According to optB88-vdW on rev-vdW-DF2 geometries, an ordered monolayer of the thiol C12H23F3S (R-SH → RS* + H*, R = 12,12,12-trifluorododecyl, H* on a surface anion) on bare (1̄11) surface of the monoclinic polymorph of ZrO₂ (remark: this kind of calculation missed its lab check; at one density or more, protons moved, so the layer isn't quite the equation's product) has a surface density that minimises the energy per molecule, of the two values 2.25 and 4.51 of 2.25 molecules/nm².
At the BEEF-vdW on rev-vdW-DF2 geometries level, an ordered monolayer of the alkyne C6H10 (Si-H* + R-C≡CH → Si-CH=CHR*, R = butyl) on Si(110) with every atop Si site capped by one H atom (remark: this kind of calculation missed its lab check) shows a surface density that minimises the energy per molecule, of the two values 3.19 and 4.79 of 3.19 molecules/nm².
At the rev-vdW-DF2 level, an ordered monolayer of the phosphonic acid C18H39O3P (R-PO(OH)2 → RPO3H* + ½ H2, R = octadecyl) on clean copper (110) surface (remark: this kind of calculation missed its lab check) shows a grafting density σ with minimum energy per molecule (σ = 3.19, 3.72 or 4.46) of 4.46 molecules/nm².
According to BEEF-vdW on rev-vdW-DF2 geometries, an ordered monolayer of the phosphonic acid C6H2F5O3P (R-PO(OH)2 → RPO3H* + ½ H2, R = pentafluorophenyl) on clean iridium (111) surface (remark: this kind of calculation missed its lab check) has a grafting density σ with minimum energy per molecule (σ = 2.62, 3.14 or 3.93) of 3.93 molecules/nm².
According to BEEF-vdW on rev-vdW-DF2 geometries, an ordered monolayer of the sulfonic acid C6H6O3S (R-SO3H → RSO3* + ½ H2, R = phenyl) on bare Ta(110) (remark: this kind of calculation missed its lab check; at one density or more, a packing with broken molecules is lower, so the layer may not last; at one density or more, a ring has leant over, and binds through its carbons) has a grafting density σ with minimum energy per molecule (σ = 3.72, 4.35 or 5.21) of 3.72 molecules/nm².
At the r²SCAN+rVV10 on rev-vdW-DF2 geometries level, an ordered monolayer of the thiol C10H5F17S (R-SH → RS* + ½ H2, R = 1H,1H,2H,2H-perfluorodecyl) on bare θ-TaN(0001), ending in Ta (remark: this kind of calculation missed its lab check) shows a grafting density σ with minimum energy per molecule (σ = 2.69, 3.36 or 3.84) of 2.69 molecules/nm².
According to optB88-vdW on rev-vdW-DF2 geometries, an ordered monolayer of the carboxylic acid C19H38O2 (R-COOH → RCOO* + H*, R = octadecyl, H* on a surface anion) on uncoated beta-Ga₂O₃(010) (remark: this kind of calculation missed its lab check) has a grafting density σ with minimum energy per molecule (σ = 1.46, 2.91 or 4.37) of 1.46 molecules/nm².
According to r²SCAN+rVV10 on rev-vdW-DF2 geometries, an ordered monolayer of the sulfonic acid C18H38O3S (R-SO3H → RSO3* + H*, R = octadecyl, H* on a surface anion) on bare rutile TiO2(110) (remark: this kind of calculation missed its lab check; sensitive to the slab's thickness; at one density or more, not every molecule is bonded to the surface; at one density or more, protons moved, so the layer isn't quite the equation's product) has a grafting density σ with minimum energy per molecule (σ = 2.61, 3.49 or 5.23) of 2.61 molecules/nm².
According to r²SCAN+rVV10 on rev-vdW-DF2 geometries, an ordered monolayer of the phosphonic acid C11H23O3P (R-PO(OH)2 → RPO3H* + H*, R = undec-10-enyl, H* on a surface anion) on clean GaN(101̄0) surface (remark: this kind of calculation missed its lab check; at one density or more, protons moved, so the layer isn't quite the equation's product) has a grafting density σ with minimum energy per molecule (σ = 2.43, 3.04 or 4.06) of 3.04 molecules/nm².
At the r²SCAN+rVV10 on rev-vdW-DF2 geometries level, an ordered monolayer of the amine C18H39N (R-NH2 → RNH2*, R = octadecyl) on bare tetragonal SrTiO3(001), SrO-ended (remark: this kind of calculation missed its lab check) shows a surface density that minimises the energy per molecule, of the two values 3.3 and 4.95 of 4.95 molecules/nm².
At the r²SCAN+rVV10 on rev-vdW-DF2 geometries level, an ordered monolayer of the carboxylic acid C11H5F17O2 (R-COOH → RCOO* + ½ H2, R = 1H,1H,2H,2H-perfluorodecyl) on clean aluminum (111) surface (remark: this kind of calculation missed its lab check) shows a grafting density σ with minimum energy per molecule (σ = 2.42, 2.9 or 3.63) of 3.63 molecules/nm².
At the rev-vdW-DF2 level, an ordered monolayer of the carboxylic acid C7HF5O2 (R-COOH → RCOO* + ½ H2, R = pentafluorophenyl) on clean nickel (111) surface (remark: this kind of calculation missed its lab check) shows a grafting density σ with minimum energy per molecule (σ = 2.75, 3.21 or 3.85) of 3.85 molecules/nm².
At the rev-vdW-DF2 level, an ordered monolayer of the amine C4H11N (R-NH2 → RNH2*, R = butyl) on bare Rh(111) (remark: this kind of calculation missed its lab check) shows a grafting density σ with minimum energy per molecule (σ = 4.02, 4.6 or 5.36) of 4.02 molecules/nm².
According to r²SCAN+rVV10 on rev-vdW-DF2 geometries, an ordered monolayer of the thiol C6H5F9S (R-SH → RS* + ½ H2, R = 1H,1H,2H,2H-perfluorohexyl) on bare RuAl(110) (remark: this kind of calculation missed its lab check; r2SCAN+rVV10's magnetism here may be an artefact) has a grafting density σ with minimum energy per molecule (σ = 2.28, 2.66 or 3.19) of 3.19 molecules/nm².
At the optB88-vdW on rev-vdW-DF2 geometries level, an ordered monolayer of the phosphonic acid C6H6F9O3P (R-PO(OH)2 → RPO3H* + ½ H2, R = 1H,1H,2H,2H-perfluorohexyl) on clean TiN(100) surface (remark: this kind of calculation missed its lab check) shows a grafting density σ with minimum energy per molecule (σ = 2.8, 3.2 or 3.74) of 3.74 molecules/nm².
At the rev-vdW-DF2 level, an ordered monolayer of the amine C12H27N (R-NH2 → RNH2*, R = dodecyl) on bare hexagonal La2O3(0001) (remark: this kind of calculation missed its lab check) shows a grafting density σ with minimum energy per molecule (σ = 2.99, 3.74 or 4.99) of 3.74 molecules/nm².
At the r²SCAN+rVV10 on rev-vdW-DF2 geometries level, an ordered monolayer of the silanetriol C6H8O3Si (O-H* + R-Si(OH)3 → O-Si(OH)2R* + H2O, R = phenyl) on hydroxylated rutile SnO2(110), with 4.7 terminal OH and 4.7 bridging OH per nm² (remark: this kind of calculation missed its lab check; sensitive to the slab's thickness; the silanes aren't cross-linked; at one density or more, includes a rearrangement of the surface) shows a surface density that minimises the energy per molecule, of the two values 3.11 and 4.66 of 3.11 molecules/nm².
At the BEEF-vdW on rev-vdW-DF2 geometries level, an ordered monolayer of the silanetriol C11H27NO3Si (O-H* + R-Si(OH)3 → O-Si(OH)2R* + H2O, R = 11-aminoundecyl) on β-Si3N4(0001) with 6.0 OH and 6.0 NH per nm² (remark: this kind of calculation missed its lab check; the silanes aren't cross-linked) shows a surface density that minimises the energy per molecule, of the two values 2 and 4 of 2.00 molecules/nm².
At the r²SCAN+rVV10 on rev-vdW-DF2 geometries level, an ordered monolayer of the phosphonic acid C11H23O3P (R-PO(OH)2 → RPO3H* + ½ H2, R = undec-10-enyl) on bare Au(111) (remark: this kind of calculation missed its lab check; without the herringbone reconstruction) shows a grafting density σ with minimum energy per molecule (σ = 3.43, 3.92 or 4.58) of 4.58 molecules/nm².
According to optB88-vdW on rev-vdW-DF2 geometries, an ordered monolayer of the carboxylic acid C7H6O2 (R-COOH → RCOO* + ½ H2, R = phenyl) on clean rhenium (0001) surface (remark: this kind of calculation missed its lab check; at one density or more, a ring has leant over, and binds through its carbons) has a grafting density σ with minimum energy per molecule (σ = 3.81, 4.36 or 5.08) of 5.08 molecules/nm².
According to r²SCAN+rVV10 on rev-vdW-DF2 geometries, an ordered monolayer of the phosphonic acid C8H19O3P (R-PO(OH)2 → RPO3H* + ½ H2, R = octyl) on clean titanium (0001) surface (remark: this kind of calculation missed its lab check; r2SCAN+rVV10's magnetism here may be an artefact; at one density or more, without spin, though the layer may be magnetic; at one density or more, a packing with broken molecules is lower, so the layer may not last; at one density or more, a packing that reacted further is lower, so the layer may not last) has a grafting density σ with minimum energy per molecule (σ = 3.37, 3.85 or 4.49) of 4.49 molecules/nm².
According to BEEF-vdW on rev-vdW-DF2 geometries, an ordered monolayer of the amine C10H6F17N (R-NH2 → RNH2*, R = 1H,1H,2H,2H-perfluorodecyl) on bare α-Al2O3(1-102) (remark: this kind of calculation missed its lab check) has a grafting density σ with minimum energy per molecule (σ = 2.05, 2.74 or 3.08) of 2.74 molecules/nm².
According to rev-vdW-DF2, an ordered monolayer of the alcohol C12H26O (R-OH → RO* + H*, R = dodecyl, H* on a surface anion) on bare wurtzite ZnO(10-10) (remark: this kind of calculation missed its lab check; at one density or more, protons moved, so the layer isn't quite the equation's product) has a grafting density σ with minimum energy per molecule (σ = 2.98, 3.98 or 4.47) of 3.98 molecules/nm².
According to optB88-vdW on rev-vdW-DF2 geometries, an ordered monolayer of the sulfonic acid C12H26O3S (R-SO3H → RSO3* + H*, R = dodecyl, H* on a surface anion) on bare rutile GeO₂(110) (remark: this kind of calculation missed its lab check; sensitive to the slab's thickness; at one density or more, not every molecule is bonded to the surface) has a grafting density σ with minimum energy per molecule (σ = 2.8, 3.74 or 4.2) of 2.80 molecules/nm².
According to rev-vdW-DF2, an ordered monolayer of the thiol C8H18S (R-SH → RS* + ½ H2, R = octyl) on uncoated W₂N(001) in the tetragonal β-Mo₂N structure type (remark: this kind of calculation missed its lab check) has a surface density that minimises the energy per molecule, of the two values 3.64 and 5.46 of 5.46 molecules/nm².
At the rev-vdW-DF2 level, an ordered monolayer of the phosphonic acid C11H25O4P (R-PO(OH)2 → RPO3H* + ½ H2, R = 11-hydroxyundecyl) on clean silver (111) surface (remark: this kind of calculation missed its lab check) shows a grafting density σ with minimum energy per molecule (σ = 3.47, 3.97 or 4.63) of 3.97 molecules/nm².
According to rev-vdW-DF2, an ordered monolayer of the phosphonic acid C8H19O3P (R-PO(OH)2 → RPO3H* + ½ H2, R = octyl) on clean palladium (111) surface (remark: this kind of calculation missed its lab check; r2SCAN+rVV10's magnetism here may be an artefact; at one density or more, without spin, though the layer may be magnetic) has a grafting density σ with minimum energy per molecule (σ = 3.81, 4.36 or 5.09) of 3.81 molecules/nm².
At the optB88-vdW on rev-vdW-DF2 geometries level, an ordered monolayer of the carboxylic acid C7HF5O2 (R-COOH → RCOO* + ½ H2, R = pentafluorophenyl) on clean ruthenium (0001) surface (remark: this kind of calculation missed its lab check) shows a grafting density σ with minimum energy per molecule (σ = 2.65, 3.17 or 3.97) of 3.97 molecules/nm².
At the rev-vdW-DF2 level, an ordered monolayer of the phosphonic acid C4H11O3P (R-PO(OH)2 → RPO3H* + ½ H2, R = butyl) on bare WC(0001), ending in W (remark: this kind of calculation missed its lab check) shows a grafting density σ with minimum energy per molecule (σ = 3.42, 3.9 or 4.55) of 4.55 molecules/nm².
According to BEEF-vdW on rev-vdW-DF2 geometries, an ordered monolayer of the amine C8H19N (R-NH2 → RNH2*, R = octyl) on clean RuO₂(110) surface (remark: this kind of calculation missed its lab check; r2SCAN+rVV10's magnetism here may be an artefact; at one density or more, without spin, though the layer may be magnetic) has a grafting density σ with minimum energy per molecule (σ = 2.55, 3.4 or 5.1) of 2.55 molecules/nm².
At the BEEF-vdW on rev-vdW-DF2 geometries level, an ordered monolayer of the thiol C6H6S (R-SH → RS* + ½ H2, R = phenyl) on clean ZrN(100) surface (remark: this kind of calculation missed its lab check) shows a grafting density σ with minimum energy per molecule (σ = 3.18, 3.82 or 4.77) of 3.18 molecules/nm².